r2SCAN predicts that ScNi5Ge2 (space group #71) has an absorptive part of the interband relative permittivity at 3 eV of 10 and an absorptive part of the interband relative permittivity at 5 eV of 8.4.

r2SCAN gives Co7Pd (space group Fm-3m) (remark: metallic, and in good metals electrons carry most of the heat) a Pugh's ratio B/G of 2.26, a compressional wave velocity of 5.85 km/s, a sound velocity vT (shear mode) of 3.09 km/s, a mean sound velocity vm of 3.45 km/s, a Debye characteristic temperature of 456 K and a minimum lattice thermal conductivity κ_min of 1.3 W/mK.

r²SCAN+rVV10 predicts that RbYTe2 (space group #194) has an occupied Te 5p band center relative to the valence band maximum of -1.63 eV.

r²SCAN with spin–orbit coupling gives MoO2Cl2·H2O (space group #31) a valence-band spin splitting of 0.00 meV and a conduction-band spin splitting of 5 meV.

r²SCAN+U predicts that PbBiPuO6 (space group P-31c) has a number of electrons in occupied 2p states per O atom of 4.6 and an occupied O 2p band center relative to the valence band maximum of -2.35 eV.

r2SCAN predicts that Nb9Mo (space group #11) has a product of resistivity and electron mean free path along the least favourable axis of 7.74 ×10⁻¹⁶ Ω m².

r²SCAN+rVV10 gives Sr4LaY3Te8 (space group #166) a free-carrier plasma frequency of 3.62 eV, a r.m.s. Fermi speed of 6.11 ×10⁵ m/s, a figure of merit ρ0λ of 23.9 ×10⁻¹⁶ Ω m², a lowest plasma frequency ωp of 3.02 eV, an ωp,max of 3.89 eV and an electrical resistivity times electron mean free path (ρ·λ) for transport along the best axis of 21.0 ×10⁻¹⁶ Ω m².

r2SCAN predicts that CaYAu6 (space group #12) has an unscreened Drude plasma frequency ħω_p of 5.73 eV, a lowest bare plasma energy over all polarisations of 5.38 eV, a lowest plasmon energy ħω_pl of 11.35 eV, a −ε1/ε2 at 633 nm of 1.7, a solar absorptivity of the opaque material of 29 % and a luminous transmittance of a 10 nm thick film of 47 %.

r2SCAN predicts that Li2ThGeSe4 (space group P2/m) has a cell volume per atom of 23.7 Å³ per atom.

HSE06 gives CaCuAs (space group #194) a calculated bandgap energy of 0.52 eV.

r2SCAN gives Sr2YIn3 (space group #65) a number of electrons in occupied 4d states per Y atom of 2.0, an Y 4d-band center vs. EF (occupied states) of -2.03 eV, a number of electrons in occupied 5s states per In atom of 1.5, an In 5s-band center vs. EF (occupied states) of -5.41 eV, a number of electrons in occupied 5p states per In atom of 2.5 and an In 5p-band center vs. EF (occupied states) of -1.61 eV.

r2SCAN gives MnTi4S8 (space group #12) a shear elastic modulus of 36.2 GPa, a tensile modulus of 89.1 GPa, a Poisson's ratio ν of 0.23, a crystal density of 3.38 g/cc, a K of 51.8 GPa and a universal anisotropic index of 1.4.